Computed values

| Compound | Space group | Case | Method | Remark | Energy of formation [eV per atom] |
|---|---|---|---|---|---|
| ordered RhAl0.625Ga0.375 | No. 1 | P1 ordering, 58% unlike pairs | LDA | doubtful: it includes the strain energy of another functional's geometry | -0.83 |